{"formula": "YPtPdIn", "sg": "F-43m, #216", "case": "Zn-for-Pt substitution (Zn_Pt), 1 in 8", "xc": "TM", "remark": "doubtful: it includes the strain energy of another functional's geometry", "substitution energy [eV]": 1.17}